Q: What does Boltzmann equation in PET-MAD, on a structure that the potential relaxed and DFT didn't give for Li2B2S5 (Cmme, No. 67) (temperature: 300)?
A: The mean LTC at 300 K (phonon Boltzmann equation, machine-learned force field) is 1.76 W/mK, the κ_L along the highest-κ_L direction (BTE, MLIP, 300 K) is 2.02 W/mK, the lowest directional lattice thermal conductivity at 300 K from the Boltzmann transport equation with a machine-learning interatomic potential is 1.34 W/mK, the ratio of largest to smallest principal lattice thermal conductivity at 300 K from the phonon Boltzmann equation with a machine-learnt potential is 1.50, the isotropic average of κ_l at 300 K in the absence of isotopic disorder (MLFF-based Boltzmann transport calculation) is 1.79 W/mK and the mean frequency-normalised phonon linewidth at 300 K from MLIP-based Boltzmann transport is 3.9 %.

Task: estimate the Boltzmann equation in PET-MAD, on a structure that the potential relaxed and DFT didn't result for CsCd4As3 (P4/mmm, No. 123) (temperature: 300).
Answer: mean LTC at 300 K (phonon Boltzmann equation, machine-learned force field) 0.91 W/mK, κ_L along the highest-κ_L direction (BTE, MLIP, 300 K) 1.09 W/mK, lowest directional lattice thermal conductivity at 300 K from the Boltzmann transport equation with a machine-learning interatomic potential 0.56 W/mK, ratio of largest to smallest principal lattice thermal conductivity at 300 K from the phonon Boltzmann equation with a machine-learnt potential 1.95, isotropic average of κ_l at 300 K in the absence of isotopic disorder (MLFF-based Boltzmann transport calculation) 0.91 W/mK and mean frequency-normalised phonon linewidth at 300 K from MLIP-based Boltzmann transport 5.9 %

Q: What does Boltzmann equation in PET-MAD, on a structure that the potential relaxed and DFT didn't give for Ca2HgF6 (P-3m1, No. 164) (temperature: 300)?
A: The mean LTC at 300 K (phonon Boltzmann equation, machine-learned force field) is 2.83 W/mK, the κ_L along the highest-κ_L direction (BTE, MLIP, 300 K) is 3.06 W/mK, the lowest directional lattice thermal conductivity at 300 K from the Boltzmann transport equation with a machine-learning interatomic potential is 2.38 W/mK, the ratio of largest to smallest principal lattice thermal conductivity at 300 K from the phonon Boltzmann equation with a machine-learnt potential is 1.28, the isotropic average of κ_l at 300 K in the absence of isotopic disorder (MLFF-based Boltzmann transport calculation) is 2.85 W/mK and the mean frequency-normalised phonon linewidth at 300 K from MLIP-based Boltzmann transport is 6.0 %.

Task: estimate the Boltzmann equation in PET-MAD, on a structure that the potential relaxed and DFT didn't result for KBaAlF6 (F-43m) (temperature: 300).
Answer: mean LTC at 300 K (phonon Boltzmann equation, machine-learned force field) 1.99 W/mK, κ_L along the highest-κ_L direction (BTE, MLIP, 300 K) 1.99 W/mK, lowest directional lattice thermal conductivity at 300 K from the Boltzmann transport equation with a machine-learning interatomic potential 1.99 W/mK, ratio of largest to smallest principal lattice thermal conductivity at 300 K from the phonon Boltzmann equation with a machine-learnt potential 1.00, isotropic average of κ_l at 300 K in the absence of isotopic disorder (MLFF-based Boltzmann transport calculation) 1.99 W/mK and mean frequency-normalised phonon linewidth at 300 K from MLIP-based Boltzmann transport 5.7 %